At the r2SCAN+rVV10 on rescaled r2SCAN geometries level, B at a vacancy trap on the C sublattice of VC in Fm-3m (B uptake from B2H6 with H2 evolution, at a site bordered by 6 V, counting the cost of creating the vacancy by moving one C to its elemental phase) (remark: not checked against measurements; run without spin, though r2SCAN would give the crystal moments) shows a solution energy (without zero-point energy) of 0.27 eV and a solution energy (with zero-point energy from r2SCAN) of -0.05 eV. According to rev-vdW-DF2, the reaction MoH2Cp2* + O* → MoH2(cyclo[CCHCHCHCH])(Cp)* + OH* on Mo(110) (remark: this method puts whole depositions too far uphill; an adsorbate's ring lies on the surface, and has nearly left its metal) has a reaction energy (each species adsorbed separately) of 0.38 eV. At the harmonic transition-state theory on optB88-vdW//rev-vdW-DF2 level, the reaction Co(iPr-dad)2* → Co(iPr-dad)* + iPr-dad* on Co/Si-terminated CoSi(100) precovered with 5.1 Cl per nm² (1.56 nm² cell, iPr-dad: 1,4-diisopropyl-1,4-diazabutadiene) (remark: the same calculation in rev-vdW-DF2 missed its lab check on clean surfaces' barriers; the barrier may be far too high, as the path may not begin at the reactant's lowest pose; the surface itself rearranges; the layer rearranges into a higher form than its reference, and a lower one may exist; a lower path may have been missed; DFT didn't follow the whole path; may be too fast, as any rise to the separated fragments isn't counted) shows a log10 of the forward rate constant in s⁻¹ (200 °C) of -11.4, a log10 of the forward rate constant in s⁻¹ (300 °C) of -7.3, a log10 of the forward rate constant in s⁻¹ (400 °C) of -4.4 and a log10 of the reaction probability per collision from the gas (300 °C, if the layer doesn't block it) of -10.6. According to HSE06 on r2SCAN geometries, an extra Rh atom in amorphous SiOₓ with x = 1.75 (mean over cells' lowest sites) (remark: not checked against measurements; the glass is a bond-switching model; inside a band) has a transition level above valence band (+2/+1) of -0.11 eV. At the transition-state theory on HSE06-D3(BJ)//r2SCAN+rVV10 level, the reaction O-GaMe2* + O → O-GaOMe* + Me (ligand's substitution by a radical; following O-H* + GaMe3 → O-GaMe2* + CH4; the grafted Ga is bonded to one O and one OH of the surface) on hydroxylated beta-Ga2O3 (010) surface with 5.8 terminal and 5.8 bridging OH groups per square nanometre (cell cross-section 1.37 nm² parallel to the surface) (remark: not checked against measurements; a lower path may exist) shows a log10 of the rate of crossing the barrier in s⁻¹ (from the gas at 1 Torr, per free site, 100 °C) of 2.6, a log10 of the rate of crossing the barrier in s⁻¹ (from the gas at 1 Torr, per free site, 200 °C) of 3.0, a log10 of the rate of crossing the barrier in s⁻¹ (from the gas at 1 Torr, per free site, 300 °C) of 3.2, a log10 of the rate of crossing the barrier in s⁻¹ (from the gas at 1 Torr, per free site, 400 °C) of 3.4, a log10 of the rate constant of crossing the barrier in s⁻¹ (from the adsorbed state, 100 °C) of 7.2 and a log10 of the rate constant of crossing the barrier in s⁻¹ (from the adsorbed state, 200 °C) of 8.4. According to DD-r2SCAN, F on O's site next to Zr on La's site in hexagonal La2O3 in P-3m1 (in its lowest form at each charge) (remark: not checked against measurements) has a transition level above valence band (+1/0) of 5.23 eV, a pressure coefficient of the transition level's height above the valence band (+1/0) of 8 meV/GPa and a pressure coefficient of the transition level's depth below the conduction band (+1/0) of -5 meV/GPa. According to RPBE//r2SCAN+rVV10, the reaction Fe* + 2 Hhfac(g) → Fe(hfac)2(g) + H2(g) at the added Fe atom (originally bonded to 4 Fe) on adatom on Fe(110) (simulation cell with a 1.44 nm² cross-section parallel to the surface) (remark: not checked against measurements) has an overall reaction energy per atom removed of -0.63 eV. At the r2SCAN+rVV10 level, a surface Co atom (bonded to 9 Co, and to Br of the adsorbate; level with the adsorbate-free surface's top heavy atom; one of 8 alike) beside reacted SiBr4 (split into BrSi (on Co) and 3 × Br (on Co)) on clean Co(0001) (coverage 1.19 × 10¹⁴ cm⁻²) (remark: other products may be lower) shows a shortest bond length Co-Co of 2.41 Å, a longest bond length Co-Co of 2.49 Å and a bond length Co-Br (to the adsorbate) of 2.45 Å. According to r²SCAN, Tl substituting for Si at an undissociated 60° dislocation in Si in Fd-3m (Burgers vector 1/2⟨110⟩, line along ⟨110⟩, glide plane (111), core structure: glide set, with a 5/7 ring and its core atoms paired along the line, one defect per 15.4 Å of line) has a distance from Tl to its nearest atom (at the core, charge -1) of 2.58 Å, a Löwdin charge of Tl (at the core, charge -1) of -0.19 e, a distance of its best site from the core's centre (charge -1) of 3.6 Å and an excess Voronoi volume of its best site in the clean core (charge -1) of 13.2 %. At the r²SCAN level, the Ca_Al-Sc_Al associate in wurtzite AlN in P63mc (in the q = -1 charge state) (remark: such values missed their lab check) shows an initial-state N 1s binding-energy shift from the perfect crystal (one atom 3.6 Å from the defect's centre) of -1.13 eV and an initial-state N 1s binding-energy shift from the perfect crystal (one atom 4.3 Å from the defect's centre) of 0.07 eV. According to DD-RSH-CAM, the point defect Si_Se in Ge4Se3S in P-1 (ordered alloy, Wyckoff position 2i, coordinated by 3 Ge at an average distance of 2.57 Å) (remark: a further charge may be stable) has a lowest stable charge of -2 e. At the r²SCAN level, H_i near the o-Hf0.5Zr0.5O2(100)/a-Al2O3 interface (1.4 Å into the orthorhombic Hf0.5Zr0.5O2 from interface 1, bonded to 1 O + 1 Zr at charge +1, bonded to 2 Hf + 1 Zr at charge -2) (remark: one site in one model; the same calculation in HSE06 missed its lab check) shows a transition level above valence band of orthorhombic Hf0.5Zr0.5O2 (+1/-1) of 3.19 eV. According to r2SCAN+rVV10, polar orthorhombic (Pca21) HfO2 with Sr on 6.25% of the cation sites and compensating vacancies on 3.12% of the O sites (clamped to the polar phase's (111) plane at -2% biaxial strain, in its own lowest orientation, one quasi-random Hf30Sr2O62 cell) has an effective coordination number of Sr of 6.4, a mean bond length of Sr of 2.445 Å, an effective coordination number of Hf of 6.5, a mean bond length of Hf of 2.110 Å, an effective coordination number of O of 3.3 and a mean bond length of O of 2.113 Å. At the ωB97M-V//ωB97X-D3(BJ) level, the homogeneous gas reaction IrH(PF3)4 + CH3 → Ir(PF3)4 + CH4 (abstraction route) shows a Eckart tunneling factor at the highest transition state (100 °C) of 1, a Eckart tunneling factor at the highest transition state (200 °C) of 1, a Eckart tunneling factor at the highest transition state (300 °C) of 1 and a Eckart tunneling factor at the highest transition state (400 °C) of 1. At the rev-vdW-DF2 level, the reaction TiCl4(g) + 8 SiH2I2(g) → TiSi2(s) + 4 SiI4(g) + 2 SiCl2(g) + 8 H2(g) (remark: this method missed its lab check, putting depositions too far uphill) shows an electronic reaction energy of 2.34 eV, a reaction free energy with each gas at 1 bar (200 °C) of -0.08 eV, a reaction free energy with each gas at 1 bar (300 °C) of -0.52 eV and a reaction free energy with each gas at 1 bar (400 °C) of -0.97 eV. According to rev-vdW-DF2, Al(acac)(CH$_3$)$_2$ adsorbed on Al/Ru-terminated RuAl(110) (acac: acetylacetonate) has a zero-point energy change on adsorption of -0.04 eV, a net Bader charge on the adsorbate of -0.99 e, a work function change on adsorption (one adsorbate per 1.77 nm²) of -0.46 eV and a highest harmonic wavenumber of the adsorbate of 3035 cm-1. According to r2SCAN+rVV10 with HSE06 band edges, Sb on Mg's site in Mg3CdTe4 in P-43m (an ordered alloy, in the growth that favours it most, with chemical potentials relative to the elements of 0 eV for Sb and -1.83 eV for Mg) (remark: the defect may not keep this charge in a larger cell; an unsure finite-size correction; not checked against measurements) has a formation energy with Fermi level at valence band top (charge +3) of -0.02 eV. At the r²SCAN level, Ag at the coincidence interface of Ru(0001) with Ta-terminated WC-type TaN(0001) (substituting for Ru 1.2 Å from the interface plane, one solute atom per 1.01 nm², matched at 16:13 surface cells, rotated by 13.9°, TaN strained by 2.2% and 2.2%) (remark: not checked against measurements; an idealized interface, with no sites tried inside the TaN) shows a segregation energy from a substitutional site in bulk Ru (negative if bound) of -0.55 eV. At the ωB97M-V/SMD//B3LYP-D4 level, the reaction of HF with GeH2(SiH3)–SiH3 (model compound for SiGe) that cleaves the Ge–Si linkage in aqueous solution (1 M etchant, +6 explicit H2O, direct reaction, no adduct formed) (remark: this method missed its lab check; ωB97M-V's barriers for Ge and SiGe are far above those from measured etch rates) shows a Gibbs energy barrier at 25 °C (largest rise from the reactants or any minimum reached first) of 169.4 kJ/mol, a log10 of the Eyring rate per bond in s⁻¹ (25 °C, 1 mol/L of etchant) of -16.9 and a log10 of the second-order Eyring rate constant per bond in L mol⁻¹ s⁻¹ (25 °C, dilute limit) of -16.9. According to transition-state theory on HSE06-D3(BJ)//r2SCAN+rVV10, the reaction O-H* + Ta(OEt)5 → O-Ta(OEt)4* + EtOH (first ligand exchange) on hydroxylated α-Al2O3(0001) (15.3 bridging OH nm⁻²) (calculated in a cell of 1.37 square nanometers) (remark: r2SCAN+rVV10 missed its lab check on barriers; crowded by its periodic images; the products lie above the transition state) has a log10 of the rate constant of crossing the barrier in s⁻¹ (from the adsorbed state, 100 °C) of 6.1, a log10 of the rate constant of crossing the barrier in s⁻¹ (from the adsorbed state, 200 °C) of 7.5, a log10 of the rate constant of crossing the barrier in s⁻¹ (from the adsorbed state, 300 °C) of 8.4 and a log10 of the rate constant of crossing the barrier in s⁻¹ (from the adsorbed state, 400 °C) of 9.1. At the HSE06 on r2SCAN geometries level, an O atom (bonded to 2 Ga and 1 Zn; 2.53 Å from the defect) at an O vacancy (charge 0; the missing O was bonded to 1 In and 2 Ga; nearest metals Ga at 1.5 Å, Ga at 1.8 Å, In at 2.9 Å, In at 2.9 Å and Zn at 3.2 Å) in amorphous indium gallium zinc oxide with an atomic ratio of In:Ga:Zn = 1:2:1 (remark: such values missed their lab check; a learned potential made the glass) shows a quadrupole coupling C_Q of ¹⁷O of 5.59 MHz. According to GGA-PBEsol, the band of the antisymmetric N-C stretch of CH3 bonded to N (mixed with the rock of CH3 bonded to N; the higher in wavenumber of 2 such; one mode per cell) at the reacting site before the step NMe2* + H* → HNMe2 (earlier: HNMe2 dissociates at a bond to H) on clean Ir(111) (cell covering 1.0 square nanometres) (remark: not checked against measurements) has an infrared intensity (per cell, field normal to the surface) of 0.0 km/mol. At the ωB97M-V/C-PCM//B3LYP-D4 level, H2O2/HF oxidation of the Ge-Ge bond in GeH(GeH3)(OH)-GeH3, a cluster model of germanium, in water (3 more explicit waters, c(etchant) = 1 mol/L, etchant preassembled, oxidation in multiple steps) (remark: this method missed its lab check) shows a Gibbs energy of the reactant complex relative to the separated reactants (25 °C) of 28.2 kJ/mol, a Gibbs energy of the intermediate relative to the separated reactants (adduct, 25 °C) of 21.8 kJ/mol, a Gibbs energy of the second transition state relative to the separated reactants (Ge-O forms, Ge-Ge breaks, O-O breaks and H transfer, 25 °C) of 135.0 kJ/mol and a Gibbs energy of the product complex relative to the separated reactants (25 °C) of -361.6 kJ/mol. According to PBEsol ΔSCF on r2SCAN geometries, Hf on Y's site next to a vacancy of O in cubic Y2O3 in Ia-3 (charge +1, on the Y site with 6 O at 2.25 to 2.33 Å, atom: Hf with 5 O at 2.07 to 2.19 Å, part of the defect) (remark: such values missed their lab check, which had only other elements; the frozen core may make Hf's shifts 10 to 20% too large) has a core-level Hf 4f binding-energy shift (relative to Hf on Y's site at charge +1) of -0.56 eV. According to LDA, w-ZnO with 8.33% Sc and 4.17% compensating vacancies on the cation sublattice (zero external stress, random alloy modelled by one Zn42Sc4O48 SQS) has a lattice constant a of 3.226 Å and a lattice constant c of 5.077 Å. At the HSE06 ΔSCF on r2SCAN geometries level, an O atom (neighbours Ga at 1.89 Å (which has 5 O), Zn at 1.91 Å (4 O), Ga at 1.92 Å (5 O); 3.2 Å from the defect) at interstitial H (charge -1; as H on metal; nearest metals Ga at 1.6 Å, Zn at 1.8 Å, Ga at 3.0 Å, Ga at 3.1 Å and Ga at 3.2 Å) in amorphous Ga-Zn oxide (Ga:Zn = 2:1) (remark: not checked against measurements; a learned potential made the glass; usually not the lowest form at this charge; includes a lasting rearrangement of the glass; without the cell's charged background, about 0.2 eV higher per unit of positive charge) shows a core-level O 1s binding-energy shift (relative to its element's mean in the defect-free film) of -0.67 eV. At the PBEsol ΔSCF on r2SCAN+rVV10 geometries level, a surface Hf atom (bonded to 4 O and 2 F, and to N of the adsorbate; 0.9 Å below the adsorbate-free surface's top heavy atom) beside intact adsorbed SiMe3(NMe2) on fluorine-terminated m-HfO2(001) with a bridging F density of 7.6 nm⁻² (coverage 0.95 × 10¹⁴ cm⁻²) (remark: its lab check passed, but had no case like this; one of several forms of this termination; the surface is metastable, as it has a lower form; less sure for a transition metal in a compound) shows a core-level Hf 4f7/2 binding-energy shift (relative to the substrate's own line) of 0.09 eV. At the r²SCAN level, an O atom (bonded to 4 Ga; 3.78 Å from the defect) at an O vacancy holding two H (charge +2; as one H on metal and a hydroxyl; the missing O was bonded to 3 Ga; nearest metals Ga at 1.8 Å, Ga at 2.0 Å, Ga at 2.2 Å, Ga at 3.1 Å and Zn at 3.6 Å) in amorphous Ga-Zn oxide (Ga:Zn = 5:1) (remark: not checked against measurements; a learned potential made the glass; without the cell's charged background, about 0.2 eV higher per unit of positive charge; with the core hole its sign may differ) shows an initial-state O 1s binding-energy shift (relative to its element's mean in the defect-free film) of 0.59 eV and an initial-state O 1s binding-energy shift (relative to the same atom without the defect) of 0.16 eV. At the PBEsol on HSE06 geometries level, the Li_Mg-V_Mg associate in MgO in Fm-3m (charge -1, spin 1, about C2v symmetry, nucleus: O with 6 Mg at 2.08 to 2.14 Å, 2.93 Å from the atom with the most spin, mean of 4 alike) shows an isotropic ¹⁷O hyperfine coupling a of -0.41 MHz, an axial ¹⁷O hyperfine coupling b (A∥ = a + 2b) of -2.43 MHz, a quadrupole coupling eQVzz/h of ¹⁷O of -0.52 MHz and a net spin on the atom (in its Voronoi cell) of 0.032 electrons. At the r2SCAN ΔSCF on r2SCAN+rVV10 geometries level, a surface Sn atom (bonded to 5 O, and to O of the adsorbate; 2.0 Å below the adsorbate-free surface's top heavy atom) beside the adsorbed product of the step OH* + CF3COOH → O2CCF3* + H2O on hydroxylated rutile SnO2(110) with terminal OH groups at 4.7 per nm² and bridging OH groups at 4.7 per nm² (coverage 0.78 × 10¹⁴ cm⁻²) (remark: its lab check passed, but had no case like this; its calibration, in a metal, may not carry over; the product may have lower forms) shows a core-level Sn 3d5/2 binding energy (from the vacuum level of the adsorbate-free surface, calibrated to one measured line) of 492.41 eV. At the GGA-PBEsol level, the band of the rock of CH3 bonded to Al (mixed with the Zn-O stretch of O bonded to Al and three Zn; Al-C stretch of CH3 bonded to Al; the 4th highest in wavenumber of 4 such; one mode per cell) at the reacting site before the step AlMe2* → AlMe* + Me* (earlier: AlMe3 monomer dissociates at its bond to Me) on bare amorphous InGaZnO4 (1.2 nm² cell) (remark: such values missed their lab check in r2SCAN+rVV10; one small patch, and a learned potential made the glass) shows a harmonic wavenumber of 560 cm-1. At the rev-vdW-DF2 level, a PtSe2 monolayer on a polar CuGaP2Se6 monolayer (polar layer strained into a √3×√3 on 1×1 coincidence cell at 30° rotation, with both its copper side and its dipole facing PtSe2) (remark: not checked against measurements) shows a valence band maximum relative to the vacuum above of -5.657 eV and a conduction band minimum relative to the vacuum above of -4.701 eV.